formula; case; theory; remark; lower limit of log10 of the uptake rate on Ru(0001) over that on Al2O3 (250 °C); lower limit of log10 of the uptake rate on Ru(0001) over that on Al2O3 (350 °C); upper limit of log10 of the uptake rate on Ru(0001) over that on Al2O3 (250 °C); upper limit of log10 of the uptake rate on Ru(0001) over that on Al2O3 (350 °C)
clean Ru(0001) vs. amorphous Al2O3 with 7.2 OH/nm²; "initial uptake of trimethylaluminium after the inhibitor acetic acid (100 Pa; a layer with a one-molecule gap in each cell wherever it stays), precursor partial pressure 10 Pa"; transition-state theory on optB88-vdW//r²SCAN+rVV10 (no better than guessing on published processes); "r2SCAN+rVV10 missed its lab check on sticking probabilities; first steps on ideal surfaces, not a film's selectivity; one patch of a glass that a learned potential made; the limits are for a further step that takes 1 s or no time; the slab has a lower form; this approach missed its lab check on selectivity; uptake on Al2O3 is rough; uptake on Ru(0001) is rough"; -2.2; -1.7; -0.8; -0.5